DFT results

* Ga4PAs2Sb [I-4, No. 82], uniaxial ε_[110] = -3%, ε_⊥ = 0: LC-ωPBE calculated E_g (direct) 5.416 eV, strain-induced change in total energy 11.38 meV atom⁻¹, uniaxial stress (tension positive) -5.571 GPa
* Rh-In compound Rh3In [P63/mmc, No. 194]: HSE06 volume per atom 15 Å³ per atom
* Rh-Ni-Zn compound Rh2NiZn4 [I4/mmm, No. 139]: r²SCAN e-ph resistivity at room temperature (I ∥ ab) 5.524 uOhm cm, phonon resistivity ρ_ph parallel to c at room temperature 9.217 uOhm cm, electron-phonon coupling strength λ 0.104, electron mean free path λ (300 K) 36.34 nm
* LiBiOSe [P4/nmm, No. 129], -2.25% biaxial strain in (001), no Poisson relaxation: GGA-PBEsol (remark: without LO-TO splitting) highest optical phonon frequency at Γ 487 1/cm